{"compound": "barium cuprate", "space_group": "I41/amd", "method": "r2SCAN+U", "shear modulus [GPa]": 34, "Young's modulus [GPa]": 92}
{"compound": "Ni2Fe10O15(SeO3)2", "space_group": "R-3c", "method": "r2SCAN+U+rVV10", "shear modulus [GPa]": 72, "Young's modulus [GPa]": 186}
{"compound": "NiCoO3", "space_group": "Fddd", "method": "r2SCAN+U", "shear modulus [GPa]": 76, "Young's modulus [GPa]": 192}
{"compound": "MgPd3Au", "space_group": "C2/c", "method": "r2SCAN", "shear modulus [GPa]": 48, "Young's modulus [GPa]": 129}
{"compound": "stannite copper magnesium tin sulfide", "method": "r2SCAN+rVV10", "shear modulus [GPa]": 26, "Young's modulus [GPa]": 69}
{"compound": "FeVO3", "space_group": "R-3", "method": "r2SCAN+U", "shear modulus [GPa]": 91, "Young's modulus [GPa]": 240}
{"compound": "Ta2MnNi6Ga3", "space_group": "I4/mmm", "method": "r2SCAN", "shear modulus [GPa]": 47.7, "Young's modulus [GPa]": 132}
{"compound": "CuAl2-type iron digermanide", "method": "PBEsol", "shear modulus [GPa]": 93, "Young's modulus [GPa]": 230}
{"compound": "Sr4HfSiO8", "space_group": "Cmmm", "method": "r2SCAN", "shear modulus [GPa]": 83, "Young's modulus [GPa]": 209}
{"compound": "manganese metagermanate", "space_group": "R3c", "method": "r2SCAN", "shear modulus [GPa]": 106, "Young's modulus [GPa]": 270}
{"compound": "NbCoPd4", "space_group": "Amm2", "method": "PBEsol", "shear modulus [GPa]": 91, "Young's modulus [GPa]": 239}
{"compound": "CuInSiSe4", "space_group": "I-4", "method": "r2SCAN", "shear modulus [GPa]": 21, "Young's modulus [GPa]": 53}
{"compound": "CuTi2Te4", "space_group": "Fd-3m", "method": "r2SCAN", "shear modulus [GPa]": 25, "Young's modulus [GPa]": 65}
{"compound": "RbFe4Sb12", "space_group": "Im-3", "method": "r2SCAN", "shear modulus [GPa]": 55, "Young's modulus [GPa]": 128}
{"compound": "LiBe4P3", "space_group": "I4mm", "method": "r2SCAN", "shear modulus [GPa]": 29, "Young's modulus [GPa]": 74}
{"compound": "B2 ruthenium monosilicide", "method": "LDA", "shear modulus [GPa]": 122, "Young's modulus [GPa]": 321}